First-principles data

ordered Ga$_{0.75}$Al$_{0.25}$As in P3m1 (under biaxial strain of +0.5% in the (0001) plane) was studied in PBEsol, where its volume per atom equals 23.2 Å³ per atom. In3Ag5O4 in C2/m was studied in PBEsol, where its formation enthalpy equals -0.29 eV per atom. Measurements on unstrained AgInS2 (chalcopyrite, I-42d) find a band gap of 1.9 eV (298 K, low-temperature form). chalcopyrite AgInS2 in I-42d (+3% biaxial strain in the (110) plane) was studied in PBEsol, where its calculated minimum direct energy gap equals 0.239 eV. Cu2GaScO4 in P-3m1 was studied in LDA, where its electron effective mass equals 0.46 m_0. Within PBEsol, a sheet of GaTe (+1.5% biaxial strain in its plane) (remark: without LO-TO splitting) is found to have a highest-frequency Γ mode without LO–TO splitting of 278 cm-1. When Sn (β-Sn, I41/amd) is measured, the highest zone-centre phonon is 132.5 cm⁻¹ (Γ5 mode, neutron scattering). hexagonal diamond Sn in P63/mmc was studied in PBE (remark: without LO-TO splitting), where its highest-frequency Γ mode without LO–TO splitting equals 180 cm-1. Experiment gives SrTiO3 (Pm-3m) an electron mass of 1.3 m_e (density-of-states, degenerate n-type, Schottky barrier tunnelling). Within PW91, cubic SrTiO3 in Pm-3m (at 1.5 GPa) is found to have an electron effective mass of 0.54 m_0. Within PBE, ordered Cd$_{0.5}$Mg$_{0.5}$S$_{0.5}$Se$_{0.5}$ in P3m1 (+1.5% biaxial strain parallel to (11$\bar{2}$0), zero out-of-plane strain) is found to have a calculated minimum direct energy gap of 1.194 eV.